Q: What does DFT (r2SCAN) give for TiO2 [Pbcn]?
A: The energy of formation is -3.31 eV/atom.
In the lab, TiO2 (tetragonal (β)) shows a formation enthalpy of -938 kJ/mol (298 K).

Q: What does DFT (r2SCAN) give for Hg4SiS6 [Cc, no. 9]?
A: The gap slope with pressure is 9.3 meV/GPa, the calculated gap slope with log volume is -0.37 eV, the calculated least direct gap slope with log volume is -0.56 eV and the hydrostatic bulk modulus is 40.1 GPa.

Task: estimate the DFT (r2SCAN) result for Na6RuF12 [P-1, no. 2].
Answer: magnetisation 0.18 T

Task: estimate the DFT (r2SCAN) result for MnRh4Ga3 [Pmmm, no. 47].
Answer: interband ε2 (3 eV) 14 and interband ε2 (5 eV) 7.0